Calculated properties

DFT (r2SCAN) gives CsFeUN3 (P21/m) a magnitude of the Fe spin magnetic moment with spin-orbit coupling of 2.78 μB.
hybrid DFT (HSE06) gives Bi2SbS4I (C2/m) a calculated direct band gap of 1.20 eV, a bandgap calculated with spin–orbit coupling (SOC) of 0.43 eV and a calculated direct band gap with SOC of 0.80 eV.
DFT (r2SCAN) gives RhGeSe (P21) a cell volume per atom of 17.9 Å^3/atom.
DFT (r2SCAN) predicts that Ca2Pt5P2 (P4/mmm) has a bare plasma frequency ω_pl of 2.64 eV, a r.m.s. Fermi speed of 4.07 ×10⁵ m/s, a ρ_0λ product of 32.9 ×10⁻¹⁶ Ω m², a plasma frequency along the direction where it is lowest of 2.61 eV, a maximum plasma energy ħω_p of 2.65 eV and a resistivity scaling figure of merit ρλ for the best axis of 31.9 ×10⁻¹⁶ Ω m².
r2SCAN+SOC gives magnesium chloroaluminate (C2/c) a valence-band spin splitting of 0.00 meV, a spin-splitting parameter α of the valence band of 0.00 eV Å, a conduction-band spin splitting Δ_c of 0.00 meV and a spin-splitting strength α in the conduction band of 0.00 eV Å.
DFT (r2SCAN) predicts that Li8NbO6 (P-1) has an electron effective mass at 27° from [110] of 6.8 m_e, an effective mass of electrons at an angle of 17° to the crystallographic b axis of 11 m_e and an effective mass of electrons at an angle of 16° to the normal of the ab plane of 23 m_e.
DFT (r2SCAN) gives Cs4Hg2PbSn (Amm2) an E_hull of 0.0 meV/atom, an atomization energy per atom of 1.56 eV/atom, a mass per unit volume of 5.52 g/cm3 and a ΔH_f (incl. SOC) of -0.366 eV/atom.
DFT (r2SCAN) predicts that BaScPuO6 (P-31c) has a G of 32.0 GPa, an elastic modulus of 85.0 GPa, a Poisson ratio (ν) of 0.33, a mass per unit volume of 5.80 g/cm3, a bulk modulus under hydrostatic loading of 73.9 GPa and a universal anisotropy of 1.2.
DFT (r2SCAN) gives Sc2HfPt3 (Immm) a formation energy of -1.28 eV/atom.
DFT (r2SCAN) gives Ca3Al4Sn2 (P-62m) an Al–Al nearest-neighbor distance of 2.84 Å, a distance between the nearest aluminum and tin atoms of 2.91 Å and a distance between the nearest calcium and aluminum atoms of 3.04 Å.
DFT (r2SCAN) gives Ti6WFe5 (Immm) a cell volume per atom of 13.9 Å^3/atom.
DFT (r2SCAN) gives TiMnAs (Pnma) a distance between the nearest manganese and arsenic atoms of 2.45 Å and a distance between the nearest titanium and arsenic atoms of 2.62 Å.